Calculated properties

We ran DFT-r2SCAN on YAgS2 (Pnma) and found that its enthalpy of formation is -1.6 eV atom⁻¹.

When ordered Mg0.5Cd0.5Te (I-42d) is calculated with r2SCAN+rVV10, the enthalpy of formation is -0.8 eV atom⁻¹.

When NaWS4 (P1) is calculated with r2SCAN+rVV10, the bulk modulus B_0 is 32 GPa.

We ran DFT-r2SCAN on Hf2N2Po (C2/c) and found that its mass density is 10.29 g/cm3, its energy relative to the most stable decomposition products is 9 meV per atom and its cohesive energy is 6.43 eV atom⁻¹.